We ran vdW-DF on Se on the N site (site 7 of 8) in GeSi₅N₈ (Pm, monoclinic) (sublattice concentration 1/16) (remark: doubtful: it includes the strain energy of another functional's geometry) and found that its substitution energy is 5.93 eV. We ran DFT-PBEsol on the (010) face of WMoGeSi₃ (Amm2, orthorhombic) (film thickness 6.8 Å) (remark: doubtful) and found that its density of states within about 0.2 eV of the Fermi level is 0.666 states/eV per atom. When Hf₃TiSi₂C₆ (P31m, trigonal) is calculated with DFT (LDA), the formation energy is -0.17 eV per atom. When a neutral W antisite on the Nb site in Nb₂W₃ (I4/mmm, tetragonal) (W-rich limit, 25-atom supercell) is calculated with rev-vdW-DF2 (remark: doubtful: it includes the strain energy of another functional's geometry), the formation energy is -0.15 eV.